Simulation summary

formula & symmetry & case & method & remark & result \\
\hline
monoclinic Ag$_{2}$Se$_{3}$STa$_{2}$O$_{14}$ & Pm, monoclinic & - & rev-vdW-DF2 & doubtful & average electron effective mass 0.93 mₑ \\
monoclinic Al$_{4}$BaSe$_{7}$ & Pc, monoclinic & neutral selenium vacancy (site 4 of 7), supercell size: 24 atoms & HSE06 & - & average outward breathing displacement of the defect's nearest neighbours -0.370 angstrom; largest atomic shift in the host crystal 0.722 angstrom \\
rhombohedral HfTeH$_{2}$ & R3m, rhombohedral & - & SevenNet-l3i5 (machine-learned potential) & - & cell volume per atom 14.7 Å³ per atom \\
(101)-oriented tetragonal Co$_{2}$BaN$_{2}$ surface & I4/mcm, tetragonal & 10.0-Å-thick slab & vdW-DF2 & - & DOS within ~0.2 eV of E$_{F}$ 0.496 states/eV per atom \\
orthorhombic InIrSc$_{2}$O$_{8}$ & Cmmm, orthorhombic & neutral interstitial lithium, supercell size: 24 atoms & LDA & - & DOS within ~0.4 eV of E$_{F}$ 0.437 states/eV per atom \\
hexagonal titanium digermanide (TiGe$_{2}$) & P6$_{2}$22, hexagonal & (0001) facet, 11.3-Å-thick slab & rVV10 & - & DOS within ~0.2 eV of E$_{F}$ 0.626 states/eV per atom \\
Hf3Zr2S5Se5 & Cm & - & PET-OMAD-S+D3(BJ) (machine-learned potential) & - & G$_{VRH}$ 32.42 GPa; Young's modulus (Voigt–Reuss–Hill average) 78.47 GPa; Poisson's ratio (Voigt–Reuss–Hill average) 0.210 \\
trigonal ordered Sr$_{0.5}$Ca$_{0.5}$ZnSi & P$\bar{3}$m1, trigonal & neutral silicon interstitial, pure-element reservoirs, 24-atom supercell & SevenNet-0 (machine-learned potential) & - & formation energy 1.28 eV \\